Calculated properties

We ran Boltzmann equation in r2SCAN on Al2Ga2Au3CuTe8 (space group P-4) and found that its average phonon linewidth-to-frequency ratio at room temperature from the Boltzmann transport equation with r2SCAN is 7.15 % and its Tr(κL)/3 at room temperature from DFT (r2SCAN) and the Boltzmann transport equation is 0.38 W m-1 K-1.

We ran r2SCAN meta-GGA on RuTc3Sc2 (space group P63/mmc) and found that its ω_log (r2SCAN) is 15.7 meV, its clean-limit London penetration depth (r2SCAN) is 63 nm, its ξ0 (clean limit) is 15 nm, its spread of SC gap Δ(k) over the FS, r2SCAN is 38 % and its λ⟨ω²⟩ (r2SCAN) is 375 meV².